Zr<sub>8</sub>FeNi<sub>3</sub> [P422, No. 89] by BLYP (remark: doubtful: it includes the strain energy of another functional's geometry) => mixing enthalpy with respect to I4/mcm Zr<sub>2</sub>Ni and I4/mcm Zr<sub>2</sub>Fe 6.323 meV/atom